Simulation summary

Calculations on interstitial H near the interface of SiO2 with the ±c faces of 4H-SiC (7.0 Å into the 4H-SiC from interface 2, the C face, (000-1), of 4H-SiC against SiO2, bonded to 1 C + 1 Si at charge +1, bonded to 4 Si at charge -1) with HISS (remark: one site in one model; the same calculation in HSE06 missed its lab check) yield a transition level above valence band of 4H-SiC (+1/-1) of 2.14 eV.